First-principles data

Within rSCAN, HfCu in No. 129 is found to have a density of states within about 0.4 eV of the Fermi level of 0.500 states/eV per atom.
Mg4Ta2Pd3Pt3 in P4/mmm (1 + 1 superlattice) was studied in r2SCAN+SOC, where its density of states within about 0.4 eV of the Fermi level equals 0.426 states/eV per atom.